{"compound": "Cs2RbAuGe4", "space_group": "Pmn21", "method": "r2SCAN+rVV10", "incompressibility [GPa]": 21}
{"compound": "Li2ZnSiO4", "space_group": "P-42m", "method": "DFT (r2SCAN)", "total magnetic moment per atom [μB per atom]": 0.00}
{"compound": "Cr2LaSrO6", "space_group": "P1", "method": "r2SCAN+U", "density ρ [g/cm3]": 6.20, "energy relative to competing phases [meV per atom]": 8}
{"compound": "As2TeSe2", "space_group": "Cm", "method": "r2SCAN+D4", "barrier height for layer gliding [meV/Å^2]": 3.72, "interlayer slip barrier (harder-to-shear interface if there are two) [meV/Å^2]": 3.72}
{"compound": "TlCu2Y2", "space_group": "Cmmm", "method": "DFT (r2SCAN)", "density ρ [g/cm3]": 7.87, "energy relative to competing phases [meV per atom]": -8, "E_coh [eV/atom]": 3.99, "DOS at EF [per eV per atom]": 0.72}
{"compound": "TaLiO2F2", "space_group": "I-4m2", "method": "r2SCAN+rVV10", "heat of formation [eV/atom]": -3.23}
{"compound": "BeClF", "space_group": "Pna21", "method": "hybrid DFT (HSE06)", "computed minimum direct band gap [eV]": 8.04}
{"compound": "V4O4Cl", "space_group": "Pmmn", "method": "r2SCAN+rVV10", "computed Eg [eV]": 0.00}
{"compound": "PtLa2Si3", "space_group": "Pmma", "method": "DFT (r2SCAN)", "total magnetic moment per atom [μB per atom]": 0.00}
{"compound": "AlGaGd", "space_group": "P-6m2", "system": "compare: mixture", "method": "PBE against the same mixture", "PBE decomposition energy Ed (compound minus competing-phase mixture) [meV per atom]": 21}
{"compound": "KSiB2", "space_group": "I4/mmm", "method": "DFT (r2SCAN)", "shear modulus G [GPa]": 32, "Young's modulus [GPa]": 77}
{"compound": "V2KO5", "space_group": "Cmme", "method": "r2SCAN+U", "heat of formation [eV/atom]": -2.42}